Calculated properties

With rev-vdW-DF2, we obtain for the band of the torsion of OH bonded to Si (one mode per cell) at the reacting site before the step O-MoCl4* + SiH4 → O-MoHCl3* + SiH3Cl (earlier: MoCl5 binds at O-H and loses Cl as HCl) on α-cristobalite SiO2(101) with 4.9 single silanols per nm² (1.6 nm² cell) (remark: not checked against measurements) an IR intensity per cell from the dynamic dipole normal to the surface of 5.8 km/mol.